Simulation summary

At the HSE06 hybrid DFT level, WMn₂Ga(110) (space group P4/mmm) (6.3 Å thin film) shows a mean density of states in a window of roughly ±0.2 eV centred on E_F of 0.395 states/eV per atom, a degree of spin polarisation around E_F of -13.08 % and a maximum local spin moment of 3.664 Bohr magnetons.
At the DFT-LDA level, Au₃InSbBi(100) (space group P2₁/m) (14.8 Å thin film) shows a mean density of states in a window of roughly ±0.2 eV centred on E_F of 0.406 states/eV per atom.
According to r2SCAN+rVV10, the (100) surface of VW8 (space group I4/mmm) (9.4 Å film) has a mean density of states in a window of roughly ±0.2 eV centred on E_F of 0.738 states/eV per atom.
According to DFT-LDA, Au₈In₂Ge(001) (space group Immm) (17.7 Å thin film) has a mean density of states in a window of roughly ±0.2 eV centred on E_F of 0.330 states/eV per atom.
According to DFT (PBEsol), CoPt₄(110) (space group I4/m) (4.3 Å thin film) has a mean density of states in a window of roughly ±0.2 eV centred on E_F of 1.744 states/eV per atom, a degree of spin polarisation around E_F of -24.58 % and a maximum local spin moment of 2.071 Bohr magnetons.
According to vdW-DF-C09, Sr₄AuGa(110) (space group P4/mmm) (10.9 Å thin film) has a mean density of states in a window of roughly ±0.2 eV centred on E_F of 0.879 states/eV per atom.
At the vdW-DF-C09 level, PdNiAuIn₂(112̄0) (space group P3m1) (8.7 Å thin film) (remark: doubtful) shows a mean density of states in a window of roughly ±0.2 eV centred on E_F of 0.540 states/eV per atom.
At the DFT-LDA level, HfTaN₂ (space group P3̄m1) shows a mean density of states in a window of roughly ±0.2 eV centred on E_F of 0.418 states/eV per atom and a ⟨v_F⟩ of 4.819 10⁵ m/s.
According to WC, Au₄Cu₃(100) (space group I4/mmm) (5.8 Å thin film) (remark: doubtful) has a mean density of states in a window of roughly ±0.2 eV centred on E_F of 0.242 states/eV per atom.
At the r2SCAN meta-GGA level, HfNb₂C₃ (space group P3̄m1) shows a mean density of states in a window of roughly ±0.2 eV centred on E_F of 0.260 states/eV per atom.
At the r2SCAN meta-GGA level, Sr2Zn2GeSn (space group P-6m2) shows a mean density of states in a window of roughly ±0.2 eV centred on E_F of 0.231 states/eV per atom.
According to DFT (PBEsol), YRu₂CP(100) (space group Cmcm) (5.6 Å thin film) has a mean density of states in a window of roughly ±0.2 eV centred on E_F of 0.709 states/eV per atom.